Computed values

Yb2O2Se (No. 164); GGA-PBEsol; energy to lift an f electron into the empty bands, in the Hubbard-I limit: 7.4 eV
UBC (No. 63); GGA-PBEsol; energy to lift an f electron into the empty bands, in the Hubbard-I limit: 2.6 eV
intermetallic Tb3Mg11Ru2 (No. 123); GGA-PBEsol; energy to lift an f electron into the empty bands, in the Hubbard-I limit: 2.0 eV
EuZr(BO3)2 (R-3c); GGA-PBEsol; energy to lift an f electron into the empty bands, in the Hubbard-I limit: 3.2 eV
LiEuTi2O6 (R3); GGA-PBEsol; energy to lift an f electron into the empty bands, in the Hubbard-I limit: 8.0 eV
Ba2YbSbO6 (No. 225); GGA-PBEsol; energy to lift an f electron into the empty bands, in the Hubbard-I limit: 7.5 eV
cerium boride (CeB12) (No. 225); GGA-PBEsol; energy to lift an f electron into the empty bands, in the Hubbard-I limit: 0.8 eV
intermetallic SmMgCu (No. 189); GGA-PBEsol; energy to lift an f electron into the empty bands, in the Hubbard-I limit: 5.4 eV